We ran r²SCAN+rVV10 on Pca2₁ Hf₀.₅Zr₀.₅O₂ with 12.5% Sc on cation sites, compensated by vacancies on 3.12% of O sites ((001) film, in-plane biaxial strain +2%, a single quasi-random Hf₁₄Zr₁₄Sc₄O₆₂ configuration) and found that its effective coordination number of O is 3.3 and its mean bond length of O is 2.143 Å.
When gaseous NF2Br (name: bromodifluoroamine) is calculated with ωB97M-V without VV10//ωB97X-D3(BJ), the dipole moment is 1.05 D and the mean static electronic polarizability is 5.73 Å³.
When the Va(La) defect in rhombohedral lanthanum aluminium oxide (minimum-energy configuration at every charge state) is calculated with HSE06 (remark: rough, as the host's stress is far from linear; not checked against measurements), the relaxation volume (charge -2, Fermi level at the valence band top) is 0.0 Å³ and the relaxation volume (charge -2, Fermi level at the conduction band bottom) is 2.9 Å³.
We ran r2SCAN on an ordered alloy formed by replacing 1 out of every 16 Si atoms with Se in elemental silicon [No. 227] (neutral Si₁₅Se supercell, space group F-43m, uniaxial tension along [111], all other stress components relaxed) (remark: the structure may change to another form before the highest stress) and found that its shortest Si-Se distance (among the unstrained crystal's neighbours, at the highest stress) is 2.47 Å, its longest Si-Se distance (among the unstrained crystal's neighbours, at the highest stress) is 4.19 Å, its shortest Si-Si distance (among the unstrained crystal's neighbours, at the highest stress) is 2.31 Å and its longest Si-Si distance (among the unstrained crystal's neighbours, at the highest stress) is 2.80 Å.
When gaseous SnF(OH) (name: fluoro(hydroxo)tin) is calculated with ωB97X-D3(BJ), the harmonic wavenumber (mode 1 of 6 in ascending order) is 191 cm-1, the harmonic wavenumber (mode 2 of 6 in ascending order) is 457 cm-1, the harmonic wavenumber (mode 3 of 6 in ascending order) is 574 cm-1, the harmonic wavenumber (mode 4 of 6 in ascending order) is 635 cm-1, the harmonic wavenumber (mode 5 of 6 in ascending order) is 743 cm-1 and the harmonic wavenumber (mode 6 of 6 in ascending order) is 3870 cm-1.
We ran a mean-field microkinetic model on RPBE//rev-vdW-DF2 (worse than guessing on published processes) on thermal ALD of NiAl on Al/Ni-terminated NiAl(110) from Ni(EtCp)2, then AlI3, then H2 (doses: 10 Pa for 2 s then 100 Pa for 10 s then 100 Pa for 10 s, with 5 s purges) (remark: this model missed its lab check; growth from the precursor alone may be false; the model has no sink for the precursor's carbon, so any that stays limits growth; no growth of NiAl; that may be false, as this functional puts deposition too far uphill) and found that its net Al growth per cycle (400 °C) is 0.00 atoms/nm² and its net Ni growth per cycle (400 °C) is 0.00 atoms/nm².
When the Mo(CH₂CHCHCH₂)₂(CH₂CHCHCH) adsorbate on Mo(110) is calculated with optB88-vdW//rev-vdW-DF2 (remark: the same calculation in rev-vdW-DF2 missed its lab check), the formation energy (against Mo(s), CH4(g) and H2(g)) is 7.55 eV.
When C on an interfacial Si site (coincidence interface, Si-terminated CoSi₂(111) / Ru(0001)) (solute coverage 1 atom per 0.86 nm², 7:13 coincidence cell, 5.2° rotation, Ru strained 2% and 2%) is calculated with r2SCAN (remark: not checked against measurements; an idealized interface, with no sites tried inside the Ru; the solute relaxes over 1 Å off that site), the segregation energy from a substitutional site in bulk CoSi2 (negative if bound) (most stable site) is -1.28 eV.
We ran HSE06 on r²SCAN geometries on an O atom (bonded to 2 Ga; to 1 In and 2 Ga without the defect; 1.55 Å from the defect) at interstitial H (charge -1; as a hydroxyl; nearest metals Ga at 2.3 Å, Zn at 2.5 Å, Ga at 2.7 Å, Ga at 2.8 Å and Zn at 3.0 Å) in amorphous InGaZnO₄ with a low mass density of 4.75 g cm⁻³ (remark: such values missed their lab check; a learned potential made the glass; it may ionize in a larger cell; metals trap two of the electrons, and in HSE06 such forms are almost never as stable as charge +1; includes a lasting rearrangement of the glass) and found that its quadrupole coupling C_Q of ¹⁷O is -5.30 MHz.
We ran LDA on layered hexagonal Ga₀.₇₅Sc₀.₂₅N doped with 12.5 cat% Y, held flat (relaxed lattice parameters and positions (zero stress), one Ga₃₀Sc₁₂Y₆N₄₈ SQS, no configurational averaging) (remark: the same calculation in HSE06 missed its lab check) and found that its calculated band gap (counting any defect levels) is 1.58 eV.
When the reaction O-H* + Hf(NMe2)4 → O-Hf(NMe2)3* + HNMe2 (first ligand exchange) on hydroxylated monoclinic-phase HfO₂ (001), bridging OH site density 7.6 per nm² (cell cross-section 1.06 nm² parallel to the surface) is calculated with r²SCAN+rVV10 (remark: crowded by its periodic images), the Bader charge of the reacting H atom at the transition state is 0.58 e, the Bader charge of the reacting Hf atom at the transition state is 2.54 e and the Bader charge of the reacting N atom at the transition state is -1.24 e.
We ran DD-RSH-CAM on the Al(Zr) defect in zirconium(IV) oxide [No. 137] (remark: this method missed its lab check) and found that its transition level above valence band (+2/+1) is 1.91 eV, its transition level below conduction band (+2/+1) is 4.76 eV, its transition level above valence band (+1/-1) is 2.26 eV and its transition level below conduction band (+1/-1) is 4.41 eV.
We ran PBEsol at r²SCAN's lattice on the C(O)-C(O) complex in alpha-aluminum(III) oxide [No. 167] (charge state -2, C1 symmetry) and found that its mean distance from C to 3 Al neighbours (for the defect's C with the longer distance to its nearest Al) is 1.919 Å and its mean distance from C to 3 Al neighbours (for the defect's C with the shorter distance to its nearest Al) is 1.898 Å.
When the band of the C-C stretch of CH2 bonded to C and Si (mixed with the rock of CH3 bonded to C; C-C stretch of CH3 bonded to C; the lower in wavenumber of 2 such; one mode per cell) at the reacting site after the step O-H* + Si(nPr)(OMe)3 → O-Si(nPr)(OMe)2* + MeOH on α-cristobalite SiO2(101) with 4.9 single silanols per nm² (1.6 nm² cell) is calculated with r²SCAN+rVV10 (remark: such values missed their lab check in r2SCAN+rVV10; the product may have lower forms), the harmonic wavenumber is 891 cm-1.
We ran LC-ωPBE-D3(BJ)/SMD//B3LYP-D4 on the NH₃-promoted aqueous-phase hydrolysis of the Si-Ge linkage in the Si(GeH₃)(OH)₂-GeH₃ cluster representing SiGe (3 extra explicit H2O, [etchant] = 1 M, associative pathway) (remark: this method missed its lab check; ωB97M-V's barriers for Ge and SiGe are far above those from measured etch rates) and found that its Gibbs energy barrier at 25 °C (largest rise from the reactants or any minimum reached first) is 58.4 kJ/mol and its log10 of the Eyring rate per bond in s⁻¹ (25 °C, 1 mol/L of etchant) is 2.6.
We ran RPBE-D3(0) on r²SCAN+rVV10 geometries on one F atom on free-standing monolayer 1H-MoS2 with O in place of one S of the upper face (remark: barely checked against measurements) and found that its binding energy (at its deepest site, against the free atom, positive if bound) is 1.43 eV and its energy relative to ½ F2 (at its deepest site) is -0.46 eV.
When the reaction [C5H7O2]* + Hf(OtBu)4 → OtBu* + [C5H7O2]Hf(OtBu)3 (Hf(OtBu)4 = tetrakis(tert-butoxo)hafnium) at a full inhibitor layer of acetylacetone (enol) (bound by Hacac + NH2* → C5H7O2* + NH3; 3.4 per nm²) on a-Si₃N₄ with 4.3 NH₂/nm² and 4.3 NH/nm² (supercell area 1.16 nm², p_gas = 10 Pa) is calculated with transition-state theory on rev-vdW-DF2//r²SCAN+rVV10 (remark: not checked against measurements; from a constrained structure, not a true saddle; its edge-sharing tetrahedra may be unusually reactive; one patch of a glass that a learned potential made; the slab has a lower form; with estimated vibrations), the log10 of the reaction probability per collision (250 °C) is -73.4.
When N in the core of the Σ13 (320)[001] STGB in FCC Cu (segregant areal density 1.45 nm^-2) is calculated with RPBE (remark: the same calculation in r2SCAN missed its lab check), the segregation energy from its most stable site in bulk Cu (negative if bound) (most stable site) is -0.60 eV.
We ran RPBE on r²SCAN+rVV10 geometries on one tungsten atom on free-standing graphene with a six-atom hole (one ring) whose 6 rim atoms each carry one fluorine atom (remark: the same calculation in r2SCAN+rVV10 missed its lab check; the highest hop lies on one face, not in the crossing) and found that its energy relative to the free atom (at the transition state for passing through) is 0.34 eV and its energy relative to an adatom on the pristine sheet (at the transition state for passing through) is 0.39 eV.
When a C atom (in C4H9O; bonded to 2 H, O and C) of reacted butanal (turned into C4H9O (with H from the slab, on Ru)) on H_fcc/Ru(0001) at θ_H = 1 (adsorption density 0.99 nm⁻²) is calculated with RPBE ΔSCF on r²SCAN+rVV10 geometries (remark: its lab check passed, but had no case like this; other products may be lower), the core-level C 1s binding energy (from the Fermi level, calibrated to one measured line) is 285.86 eV.
When a Si atom (in Cl2HSi; bonded to H and 2 Cl, and to Ta of the surface) of reacted SiHCl3 (split into Cl2HSi (on Ta) and Cl (on Ta)) on bare cubic TaN(100), distorted (coverage 0.65 per nm²) is calculated with PBEsol ΔSCF on r²SCAN+rVV10 geometries (remark: its lab check passed, but had no case like this; the thin slab distorts; the surface is metastable, as it has a lower form; the slab is probably too thin, so it may be 0.4 eV off; other products may be lower), the core-level Si 2p3/2 binding energy (from the Fermi level, calibrated to one measured line) is 101.39 eV.
When the Hf(Ge) defect in alpha-quartz germanium(IV) oxide [No. 152] is calculated with r2SCAN, the unpaired electrons (charge +3) is 1, the unpaired electrons (charge +2) is 0.0, the unpaired electrons (charge +1) is 1 and the unpaired electrons (charge 0) is 0.0.
When the O(P) defect in cubic indium monophosphide [No. 216] (μi = μi(pure element) for every species) is calculated with rev-vdW-DF2 with HSE06 band edges (remark: not checked against measurements), the formation energy with Fermi level in mid gap is -1.13 eV and the most stable charge with Fermi level in mid gap is 1 e.
When the Nᵢ defect in B4 zinc monoxide (charge +3, atom: Zn with 4 O at 1.84 to 2.16 Å and 1 Zn at 2.75 Å, 2.6 Å from the defect) is calculated with PBEsol ΔSCF on r²SCAN geometries (remark: such values missed their lab check, which had only other elements; metastable, as the same atoms form a lower defect), the core-level Zn 2p binding-energy shift (relative to the perfect crystal) is 2.20 eV.